Computed values

otherwise clean Si(001) 2×1 surface with one C atom in the nearest equivalent outermost-layer site not bonded to the site, reaction BH2* → BH* + H* (decomposition of an adsorbed fragment; the group's H moves to a surface Si atom that is three or more bonds from its site, and its B atom bonds to a surface Si atom that is bonded to its site) at the two atoms of one dimer (Si-BH2 and Si-H), 2.36 nm² surface cell | RPBE//r2SCAN+rVV10 (remark: not checked against measurements; the reference surface relaxed to a lower form; the surface rearranged as it relaxed) | energy change of the reaction 0.50 eV | reaction energy to the product at the most stable site found -0.65 eV